Computed values

When full-Heusler Li<sub>2</sub>TlBi is calculated with r²SCAN+rVV10, the shear modulus is 23 GPa and the Young's modulus is 57 GPa.